Computed values

| formula | space group | case | theory | remark | result |
|---|---|---|---|---|---|
| ordered In0.5Ga0.5N | P3m1 | biaxially strained by +2% in the (0001) plane | GGA-PBE | - | E_strain 9.056 meV/atom; mean biaxial stress (tension positive) 5.183 GPa |
| In8SeS4Te3 | Cmm2 | -1.5% uniaxial strain along [001] | GGA-PBEsol | - | E_strain 0.697 meV/atom; uniaxial stress (+ tensile, − compressive) -0.549 GPa |
| Pb3SnTe4 | P4/mmm | biaxially strained by -1.2% in the (001) plane | GFN1-xTB (tight binding) | - | E_strain 8.726 meV/atom; mean biaxial stress (tension positive) -3.941 GPa |
| ordered In0.5Ga0.5P | P3m1 | shear strain of +1.5% between the [11-20] and [1-100] directions | CHGNet 0.3.0+D3(BJ) (machine-learned potential) | - | E_strain 0.101 meV/atom; shear stress τ 0.121 GPa |
| Hf3ZrCN3 | Pm | ε_[100] = +2.4%, uniaxial | PET-OMAD-S (machine-learned potential) | - | E_strain 8.846 meV/atom; uniaxial stress (+ tensile, − compressive) 10.12 GPa |
| ordered Sn0.375Si0.625 | C2/c | ε_[100] = -3.6%, uniaxial | GGA-PBE | - | E_strain 11.90 meV/atom; uniaxial stress (+ tensile, − compressive) -4.171 GPa |
| ordered W0.5Mo0.5Se2 | Pmma | biaxially strained by -2% in the (100) plane | GFN1-xTB (tight binding) | - | E_strain 8.704 meV/atom; mean biaxial stress (tension positive) -3.738 GPa |
| Li2FeTe2 | P-4m2 | biaxially strained by +0.5% in the (001) plane | SevenNet-l3i5 (machine-learned potential) | not the ground state | E_strain 0.144 meV/atom; mean biaxial stress (tension positive) 0.182 GPa |
| BiSbTe3 | R3m | -2.25% biaxial strain in (0001), no Poisson relaxation | PBE+D3(BJ) | - | E_strain 10.59 meV/atom; mean biaxial stress (tension positive) -2.435 GPa |
| CaCu5-type GdCo5 | - | ε_[0001] = -1.5%, uniaxial | SevenNet-0 (machine-learned potential) | - | E_strain 1.556 meV/atom; uniaxial stress (+ tensile, − compressive) -2.355 GPa |
| Sn3S2Se | P-3m1 | shear strain of +3.6% between the [0001] and [1-100] directions | GGA-PBEsol | - | E_strain 5.360 meV/atom; shear stress τ 1.966 GPa |
| Mo6PtAl | Pm-3 | -1% uniaxial strain along [001] | EAM (force field) | - | E_strain 1.703 meV/atom; uniaxial stress (+ tensile, − compressive) -3.371 GPa |
| zinc-blende AlP | F-43m | +1% biaxial strain in the (111) plane | PET-OMat-S (machine-learned potential) | - | E_strain 2.400 meV/atom; mean biaxial stress (tension positive) 1.798 GPa |
| ordered Ge0.7Si0.3 | R3m | ε_[11-20] = -2%, uniaxial | Tersoff (force field) | - | E_strain 3.917 meV/atom; uniaxial stress (+ tensile, − compressive) -2.850 GPa |
| NaCl-type lanthanum monoarsenide | - | ε_[111] = +1%, uniaxial | rSCAN | - | E_strain 0.757 meV/atom; uniaxial stress (+ tensile, − compressive) 0.865 GPa |
| Ta3Ti2V2C7 | R-3m | +0.75% biaxial strain in the (11-20) plane | PET-MAD-S 1.6 (machine-learned potential) | - | E_strain 1.696 meV/atom; mean biaxial stress (tension positive) 3.497 GPa |